NaScCuAgCl6 [R3] by DFT-LDA (remark: doubtful: it includes the strain energy of another functional's geometry) -> alloy formation enthalpy from the R3 parent compounds NaScAg2Cl6 and NaScCu2Cl6 3.561 meV/atom